DFT results

Al2InN3 (10-10) in P-3m1, slab thickness = 10.5 Å by PBE+D3(BJ) (remark: doubtful: it includes the strain energy of another functional's geometry) → surface energy 3.3 J/m²
NbMoCN (11-20) in P3m1, slab thickness = 7.3 Å by r2SCAN meta-GGA (remark: doubtful: it includes the strain energy of another functional's geometry) → surface energy 2.6 J/m²
Si5C (11-20) in P3m1, slab thickness = 5.4 Å by PW91 (remark: doubtful: it includes the strain energy of another functional's geometry) → surface energy 0.9 J/m²
t-hafnium(IV) oxide (100), slab thickness = 9.0 Å by DFT-LDA (remark: doubtful: it includes the strain energy of another functional's geometry) → surface energy 1.9 J/m²
CuCrSe2 in R3m, (11-20) surface, 5.5 Å film by MACE-MPA-0 (machine-learned potential) → surface energy 0.4 J/m²
delta-Pd2Al3 (0001), slab thickness = 20.9 Å by DFT-LDA (remark: doubtful: it includes the strain energy of another functional's geometry) → surface energy 1.6 J/m²
GaAlAsSb (11-20) in P3m1, slab thickness = 6.3 Å by DFT-LDA (remark: doubtful: it includes the strain energy of another functional's geometry) → surface energy 0.7 J/m²
YNbO4 in P21, (100) surface, 10.2 Å film by DFT (PBE) (remark: doubtful: it includes the strain energy of another functional's geometry) → surface energy 1.0 J/m²
hexagonal germanium(IV) oxide (0001), slab thickness = 5.7 Å by PBE+D3 (remark: doubtful: it includes the strain energy of another functional's geometry) → surface energy 1.7 J/m²
α-cristobalite-like carbon dioxide (100), slab thickness = 4.0 Å by DFT-LDA → surface energy -0.1 J/m²
elpasolite cesium sodium indium chloride (110), slab thickness = 7.4 Å by PBEsol+D3 (remark: doubtful: it includes the strain energy of another functional's geometry) → surface energy 0.4 J/m²
PbCl2-type ThS2 in Pnma, (001) surface, 12.8 Å film by DFT-LDA (remark: doubtful: it includes the strain energy of another functional's geometry) → surface energy 0.8 J/m²